Computed values

Sn₄S₃Se₂Te₃ in P3m1, S_{Sn}⁰ (site 1 of 4), 36-atom cell, μi = μi(pure element) by HSE06+D3(BJ) (remark: doubtful: it includes the strain energy of another functional's geometry) → energy of formation 1.36 eV
Pd-Bi compound Pd₅Bi₂ in P-1, Pd_{Bi}⁰ (11-fold site), supercell of 28 atoms, under bismuth-rich conditions by DFT (PBEsol) → energy of formation 1.51 eV
indium gallium aluminum phosphide (InGa₄Al₂P₇) in R3m, V_{P}⁰ (site 1 of 7), 42-atom cell, μi = μi(pure element) by r2SCAN+D4 (remark: doubtful: it includes the strain energy of another functional's geometry) → energy of formation 3.70 eV
thallium zirconium sulfide (Tl₂ZrS₃) in P2₁/m, V_{S}⁰ (3-fold site), 24-atom cell, μi = μi(pure element) by rVV10 → energy of formation 3.56 eV
Nb4InC2O in P-6m2, neutral In vacancy, 32-atom cell, from the pure elements by DFT (PBEsol) → energy of formation 1.91 eV
Nb-Pt-Au compound Nb₂Pt₉Au in P4/mmm, V_{Pt}⁰ (site 1 of 4), 24-atom cell, μi = μi(pure element) by r2SCAN+SOC (remark: doubtful: it includes the strain energy of another functional's geometry) → energy of formation 1.09 eV
Pt-Ag compound Pt₇Ag in Fm-3m, V_{Pt}⁰ (next to 2 Ag and 10 Pt), supercell of 32 atoms, under silver-rich conditions by revTPSS (remark: doubtful: it includes the strain energy of another functional's geometry) → energy of formation 1.83 eV
scandium palladium arsenide (Sc₅Pd₂As) in Fmmm, Pd_{Sc}⁰ (11-fold site), 32-atom cell, μi = μi(pure element) by r2SCAN meta-GGA → energy of formation 0.20 eV
titanium hafnium niobium carbide (Ti₂HfNb₂C₅) in R3m, V_{Hf}⁰, 40-atom cell, μi = μi(pure element) by WC (remark: doubtful: it includes the strain energy of another functional's geometry) → energy of formation 8.06 eV
mercury zinc sulfide (HgZn₃S₄) in Pm, V_{S}⁰ (site 4 of 4), 32-atom cell, μi = μi(pure element) by r2SCAN meta-GGA → energy of formation 1.44 eV
InAl₅P₃Sb₃ in P3m1, P_{Al}⁰ (site 4 of 5), 48-atom cell, μi = μi(pure element) by vdW-DF-cx (remark: doubtful: it includes the strain energy of another functional's geometry) → energy of formation 1.76 eV
PbSnSTe in P-1, V_{Te}⁰ (next to 2 Pb and 4 Sn), 32-atom cell, μi = μi(pure element) by HSE06 hybrid DFT (remark: doubtful: it includes the strain energy of another functional's geometry) → energy of formation 2.07 eV
Ca-Cu-Al compound CaCu₂Al₂ in P4/nmm, V_{Al}⁰ (5-fold site), 30-atom cell, μi = μi(pure element) by DFT (PBEsol) → energy of formation 1.29 eV
ScTl2BiSe4 in P2/m, neutral Tl-on-Bi antisite, 32-atom cell, from the pure elements by DFT-LDA (remark: doubtful: it includes the strain energy of another functional's geometry) → energy of formation 0.97 eV
VNi14Ge in P4/mmm, neutral Ni vacancy (site 2 of 5), 32-atom cell, from the pure elements by r2SCAN meta-GGA (remark: doubtful) → energy of formation 1.21 eV
Ca-Mg-In compound Ca₃Mg₃In₈ in C2/m, V_{Mg}⁰ (next to 4 In and 4 Mg), 28-atom cell, μi = μi(pure element) by PET-MAD-S 1.6 (machine-learned potential) → energy of formation 0.81 eV
silver nickel chromium selenide (Ag₂NiCr₂Se₆) in C2/m, Ag_{Cr}⁰, 33-atom cell, μi = μi(pure element) by r2SCAN meta-GGA → energy of formation 2.44 eV
Au2InGa2 in P63/mmc, neutral Ga-on-In antisite, 30-atom cell, from the pure elements by DFT (PBEsol) → energy of formation 0.11 eV
Ni7Ag2 in P-31m, neutral Ni-on-Ag antisite, 27-atom cell, Ni-rich by r2SCAN meta-GGA (remark: doubtful: it includes the strain energy of another functional's geometry) → energy of formation 0.25 eV
Y3Au7Ga4 in P-1, neutral Au vacancy (next to 6 Au, 2 Ga and 4 Y), 28-atom cell, from the pure elements by DFT (PBEsol) (remark: doubtful: a label or description may not fit the structure that was computed) → energy of formation 0.89 eV
Hf-Ni-Al compound Hf₄NiAl in P4/mcc, V_{Hf}⁰, 24-atom cell, μi = μi(pure element) by r2SCAN+rVV10 → energy of formation 2.82 eV
tantalum tin selenide (Ta₂Sn₃Se₁₀) in P-3m1, Ta_{Sn}⁰ (site 2 of 2), 45-atom cell, μi = μi(pure element) by PET-OMat-S (machine-learned potential) (remark: doubtful: it includes the strain energy of another functional's geometry) → energy of formation -1.19 eV
platinum palladium sulfide (PtPdS₄) in P2₁/c, V_{S}⁰ (next to 2 Pt and 1 S), 24-atom cell, μi = μi(pure element) by r2SCAN+rVV10 → energy of formation 3.15 eV
Ti4C2AsSe in P-6m2, neutral C vacancy, 32-atom cell, from the pure elements by DFT-LDA (remark: doubtful: it includes the strain energy of another functional's geometry) → energy of formation 2.60 eV